We ran r2SCAN on BaZnSi (P63/mmc) and found that its barium 5d density of states at the Fermi energy per eV per barium atom is 0.30, its zinc 3d density of states at the Fermi energy per eV per zinc atom is 0.008 and its silicon 3p density of states at the Fermi energy per eV per silicon atom is 0.24. When Rb2Tl2Te3 (C2/m) is calculated with r2SCAN+rVV10, the occupied Te 5s band center relative to the Fermi level is -10.57 eV, the Te 5p electron count per atom (filled states) is 4.6 and the occupied Te 5p band center relative to the Fermi level is -1.79 eV.